First-principles data

| formula | case | method | remark | result |
|---|---|---|---|---|
| a Si dangling bond (backed by two O and one Si) near the interface of SiO2 on Si(001) (model 2) | 0.9 Å into the amorphous SiO2 from interface 1, total charge 0, reaction: Si-H + H2S → Si-SH + H2 | RPBE + transition-state theory with a kT/h prefactor | one path at one site in one model; not checked against measurements | log10 of the zero-point-corrected forward rate per second (at 125 °C) -5.4; log10 of the zero-point-corrected forward rate per second (at 400 °C) 2.3; log10 of the zero-point-corrected reverse rate per second (at 125 °C) -0.6; log10 of the zero-point-corrected reverse rate per second (at 400 °C) 5.2 |
| a regular O atom near the interface of Al2O3 on As-terminated In0.5Ga0.5As(001) | 1.0 Å into the amorphous Al2O3 from interface 1, the upper As-terminated (001) face of In0.5Ga0.5As against Al2O3, total charge +1, reaction: H in a bond of the channel → H on the interface's O | HSE06 + transition-state theory with a kT/h prefactor | one path at one site in one model; not checked against measurements | log10 of the zero-point-corrected forward rate per second (at 125 °C) 4.9; log10 of the zero-point-corrected forward rate per second (at 400 °C) 8.4; log10 of the zero-point-corrected reverse rate per second (at 125 °C) 8.7; log10 of the zero-point-corrected reverse rate per second (at 400 °C) 10.7 |
| Si dangling-bond trap with three C back-bonds near the nitridated SiO2/4H-SiC interface on the polar faces | 0.7 Å into the 4H-SiC from interface 1, the Si face, (0001), of 4H-SiC against nitrided SiO2, total charge 0, reaction: Si-H + HF → Si-F + H2 | r²SCAN+rVV10 + transition-state theory with a kT/h prefactor | one path at one site in one model; not checked against measurements | log10 of the zero-point-corrected forward rate per second (at 125 °C) -6.5; log10 of the zero-point-corrected forward rate per second (at 400 °C) 1.7 |
| Ge DB (Ge_2Si back-bonded) near SiO2/relaxed Si0.25Ge0.75(001) | 0.5 Å into the Si0.25Ge0.75 from interface 2, total charge 0, reaction: Ge-H + H2O → Ge-OH + H2 | r²SCAN+rVV10 + transition-state theory with a kT/h prefactor | one path at one site in one model; not checked against measurements | log10 of the zero-point-corrected forward rate per second (at 125 °C) -11.2; log10 of the zero-point-corrected forward rate per second (at 400 °C) -1.1 |
| a Si dangling bond (backed by three N) near the interface of Si3N4 on the polar faces of Al0.25Ga0.75N | 5.1 Å into the amorphous Si3N4 from interface 2, the N face, (000-1), of Al0.25Ga0.75N against Si3N4, total charge 0, reaction: Si-H → bare Si + H on a nearby anion | RPBE + transition-state theory with a kT/h prefactor | one path at one site in one model; not checked against measurements | log10 of the zero-point-corrected forward rate per second (at 125 °C) -10.2; log10 of the zero-point-corrected forward rate per second (at 400 °C) -0.5; log10 of the zero-point-corrected reverse rate per second (at 125 °C) 6.5; log10 of the zero-point-corrected reverse rate per second (at 400 °C) 9.3 |
| SiO2 on Si0.75Ge0.25(001) strained to Si | Si dangling bond (backed by two Si and one Ge, a model of the Pb1 centre) near the interface, 1.0 Å into the Si0.75Ge0.25 from interface 1, total charge 0, reaction: Si• + NH3 → Si-NH2 + H | r²SCAN+rVV10 + transition-state theory with a kT/h prefactor | one path at one site in one model; the bonds that change differ from those named; the released atom ends up bonded, not free; not checked against measurements | log10 of the zero-point-corrected forward rate per second (at 125 °C) -6.0; log10 of the zero-point-corrected forward rate per second (at 400 °C) 2.0 |
| regular Hf-O bond near the interface of HfO2/nitrided SiO2 on Si(001) | 1.1 Å into the amorphous SiO2 from interface 2, the first interface of SiO2 with HfO2, total charge 0, reaction: Hf-O + HF → Hf-F + H-O | r²SCAN+rVV10 + transition-state theory with a kT/h prefactor | one path at one site in one model; may include a change elsewhere in the stack; not checked against measurements | log10 of the zero-point-corrected forward rate per second (at 125 °C) -8.5; log10 of the zero-point-corrected forward rate per second (at 400 °C) 0.4 |
| SiO2/Si0.5Ge0.5(001) interface with the Si0.5Ge0.5 strained to Si | Si dangling bond (backed by two Si and one Ge, a model of the Pb1 centre) near the interface, 1.0 Å into the Si0.5Ge0.5 from interface 1, total charge 0, reaction: Si• + HF → Si-F + H | RPBE + transition-state theory with a kT/h prefactor | one path at one site in one model; a route with other bond changes is lower; the released atom ends up bonded, not free; not checked against measurements | log10 of the zero-point-corrected forward rate per second (at 125 °C) -7.3; log10 of the zero-point-corrected forward rate per second (at 400 °C) 1.2; log10 of the zero-point-corrected reverse rate per second (at 125 °C) -3.8; log10 of the zero-point-corrected reverse rate per second (at 400 °C) 3.2 |
| a regular Ge-Ge bond near the interface of GeO2 on Ge(001) (model 2) | 0.0 Å into the Ge from interface 1, total charge 0, reaction: Ge-Ge + H2 → Ge-H + H-Ge | RPBE + transition-state theory with a kT/h prefactor | one path at one site in one model; not checked against measurements | log10 of the zero-point-corrected forward rate per second (at 125 °C) -11.5; log10 of the zero-point-corrected forward rate per second (at 400 °C) -1.3; log10 of the zero-point-corrected reverse rate per second (at 125 °C) -4.3; log10 of the zero-point-corrected reverse rate per second (at 400 °C) 3.0 |
| non-defective Al–O bond near the amorphous Al2O3/1L-MoS2 interface | 2.1 Å into the amorphous Al2O3 from interface 1, total charge 0, reaction: Al-O + H2 → Al-H + H-O | HISS + transition-state theory with a kT/h prefactor | one path at one site in one model; may include a change elsewhere in the stack; not checked against measurements | log10 of the zero-point-corrected forward rate per second (at 125 °C) -9.3; log10 of the zero-point-corrected forward rate per second (at 400 °C) 0.0 |
| V_O near the interface of HfO2/SiO2 on Si0.5Ge0.5(001) pseudomorphically strained to Si | 0.7 Å into the amorphous SiO2 from interface 1, the upper (001) face of Si0.5Ge0.5 against SiO2, total charge 0, reaction: Si-Si + H2O → Si-OH + H-Si | r²SCAN + transition-state theory with a kT/h prefactor | one path at one site in one model; not checked against measurements | log10 of the zero-point-corrected forward rate per second (at 125 °C) 4.4; log10 of the zero-point-corrected forward rate per second (at 400 °C) 8.1; log10 of the zero-point-corrected reverse rate per second (at 125 °C) -13.1; log10 of the zero-point-corrected reverse rate per second (at 400 °C) -2.3 |
| near-interfacial oxygen vacancy in the HfO2/Ge(001) system | 0.4 Å into the amorphous HfO2 from interface 1, the upper (001) face of Ge against HfO2, total charge 0, reaction: the O vacancy + H2 → 2 H on its cations | RPBE + transition-state theory with a kT/h prefactor | one path at one site in one model; the bonds that change differ from those named; not checked against measurements | log10 of the zero-point-corrected forward rate per second (at 125 °C) 0.2; log10 of the zero-point-corrected forward rate per second (at 400 °C) 5.6; log10 of the zero-point-corrected reverse rate per second (at 125 °C) -6.5; log10 of the zero-point-corrected reverse rate per second (at 400 °C) 1.7 |
| Ge dangling bond back-bonded to three Ge atoms near the Al2O3/Ge(001) interface | 0.6 Å into the Ge from interface 2, the lower (001) face of Ge against Al2O3, total charge 0, reaction: Ge-H → bare Ge + H in a nearby bond | r²SCAN + transition-state theory with a kT/h prefactor | one path at one site in one model; not checked against measurements | log10 of the zero-point-corrected forward rate per second (at 125 °C) -10.7; log10 of the zero-point-corrected forward rate per second (at 400 °C) -0.8; log10 of the zero-point-corrected reverse rate per second (at 125 °C) 4.5; log10 of the zero-point-corrected reverse rate per second (at 400 °C) 8.2 |
| O_2Ge≡Si• center near the SiO2/Ge(001) interface | 1.1 Å into the amorphous SiO2 from interface 2, total charge 0, reaction: Si• + H2 → Si-H + H | HISS + transition-state theory with a kT/h prefactor | one path at one site in one model; the dangling bond's spin starts on another atom; the bonds that change differ from those named; the released atom ends up bonded, not free; the same calculation in HSE06 missed its lab check | log10 of the zero-point-corrected forward rate per second (at 125 °C) -5.1; log10 of the zero-point-corrected forward rate per second (at 400 °C) 2.5; log10 of the zero-point-corrected reverse rate per second (at 125 °C) -2.6; log10 of the zero-point-corrected reverse rate per second (at 400 °C) 4.0 |
| a Si dangling bond (backed by two Si and one O) near the interface of HfO2 on Si(001) | 0.4 Å into the Si from interface 1, the upper (001) face of Si against HfO2, total charge 0, reaction: Si-H + NH3 → Si-NH2 + H2 | HISS + transition-state theory with a kT/h prefactor | one path at one site in one model; not checked against measurements | log10 of the zero-point-corrected forward rate per second (at 125 °C) -6.9; log10 of the zero-point-corrected forward rate per second (at 400 °C) 1.4 |
| an O vacancy near the interface of amorphous Al2O3 on ZnO(11-20) | 5.3 Å into the amorphous Al2O3 from interface 1, total charge 0, reaction: the O vacancy + H2 → 2 H on its cations | HSE06 + transition-state theory with a kT/h prefactor | one path at one site in one model; not checked against measurements | log10 of the zero-point-corrected forward rate per second (at 125 °C) 4.2; log10 of the zero-point-corrected forward rate per second (at 400 °C) 8.0; log10 of the zero-point-corrected reverse rate per second (at 125 °C) -9.0; log10 of the zero-point-corrected reverse rate per second (at 400 °C) 0.2 |